First-principles data

orthorhombic TaGe (Immm, #71), (031) facet
functional: r2SCAN
work function φ: 4.55 eV

triclinic Nb₃S₅ (P1, #1)
functional: r2SCAN
mass per unit volume: 4.95 g/cm³
energy relative to competing phases: -15 meV/atom
E_coh: 5.57 eV per atom
density of states at the Fermi level: 0.09 per eV per atom

trigonal MoSeS (P3̄m1, #164)
functional: r2SCAN+D4
cell volume per atom: 19.4 Å³ per atom

hexagonal Be₂Hf (P6/mmm, #191), (101̄1) facet
functional: r2SCAN
work function φ: 3.92 eV

orthorhombic AlLa₃C₃ (Pnma, #62)
functional: r2SCAN+D4
total magnetic moment per atom: 0.00 Bohr magnetons per atom

orthorhombic HfCs₂O₃ (Cmc2₁, #36)
functional: r2SCAN
electronic contribution to the dielectric constant from r2SCAN: 2.83

orthorhombic MoZrSi (Pnma, #62), (210) facet
functional: LDA
work function φ: 4.57 eV

brownmillerite FeMnCa₂O₅, transition: Néel
functional: HSE06 fit to orders
T_N^MF (HSE06, energy mapping): 577 K
HSE06 Weiss constant from a fit to ordered spin states: -594 K
width of the magnon spectrum from mapping HSE06 energies of magnetic orders onto a spin model: 71 meV
spin-wave velocity (HSE06, total-energy mapping): 26.4 km s⁻¹